| Compound | Space group | Case | Functional | Specific surface energy [J/m2] |
|---|---|---|---|---|
| Y2NBr2 | P-3m1 | (0001)-oriented surface | DFT-r2SCAN | 0.03 |